DFT results

PBEsol run on WMoSi4 in P4/nmm finished: electron-phonon resistivity at 300 K = 13.6 uOhm cm
PET-MAD-S 1.6 (machine-learned potential) run on ordered Ti2Se0.5S0.5 in No. 187 finished: volume per atom = 16.7 Å³/atom
DD-r2SCANH run on InGaO3 in No. 36 finished: computed energy gap = 4.46 eV; vs measured: InGaO3 (β-Ga2O3 type, C2/m): band gap 3.3 eV (approximate)
PET-OMat-S (machine-learned potential) run on ordered Pt2Ge0.5Si0.5 in No. 99 finished: volume per atom = 15.8 Å³/atom
r2SCAN+rVV10 run on ZnPb3O4 in No. 25 (remark: doubtful: two programs disagree under rVV10) finished: lattice parameter c = 4.745 Å
HSE06 run on Cu6In2N in No. 225 (remark: doubtful) finished: mean density of states in a window of roughly ±0.2 eV centred on EF = 0.363 states/eV per atom
MS1 run on BaVAsO6 in No. 149 finished: direction-averaged hole mass mh (harmonic mean) = 2.570 m_e
PET-OMAD-S (machine-learned potential) run on RbCsIn2Se4 in P-6m2 finished: stiffness matrix element C44 = 18.78 GPa, Poisson's ratio (Hill) = 0.301, speed of sound (longitudinal, polycrystalline) = 3.356 km/s, transverse sound velocity vt of the polycrystalline aggregate = 1.790 km/s, θD from elastic constants = 194.0 K
PET-OMat-S (machine-learned potential) run on Cu2In4SbPS4 in No. 21 (remark: without LO-TO splitting) finished: highest Γ-point phonon frequency = 301 1/cm
PBEsol run on SrIn2I4 in No. 12, at 1 GPa finished: frequency of the lowest Γ-point optical mode (negative values denote imaginary frequencies) = 28.13 1/cm, direction-averaged optical dielectric constant = 6.035, directionally averaged long-wavelength refractive index = 2.457
HSE06+D3(BJ) run on ordered HfSnSe1.5S2.5 in No. 8 (remark: doubtful) finished: direction-averaged hole mass mh (harmonic mean) = 0.578 m_e
PET-MAD-S 1.6 (machine-learned potential) run on CGe2Pb2Si3 in No. 5 finished: Hill-averaged shear modulus GH = 41.09 GPa, VRH Young's modulus = 104.3 GPa, maximum phonon frequency at Γ (simulation cell) = 766.1 1/cm, alloy formation enthalpy from the I-42m parent compounds CGe2Si5 and CGe2Pb5 = 90.86 meV per atom, Poisson's ratio (Hill) = 0.269, speed of sound (longitudinal, polycrystalline) = 4.579 km/s